{"formula": "C3 Ge2 Sn3", "sg": "Pm", "case": "+1.5% strain applied along the [100] axis", "xc": "TASK", "density of electronic states g(E) within roughly 0.2 eV on either side of the Fermi level [states/eV per atom]": 0.033}